DFT results

Calculations on the TS for the homogeneous vapor-phase exchange of ligands that converts Pt(CH₂CHCH₂)₂ and GeH₄ into PtH(CH₂CHCH₂) and GeH₃CH₂CHCH₂ (S = 0 pathway, step 2 of 2) with ωB97X-D3(BJ) yield a d(Ge–C) for the bond formed by the reaction of 2.27 Å and a Mayer bond order of the new Ge–C bond made by the reaction of 0.70.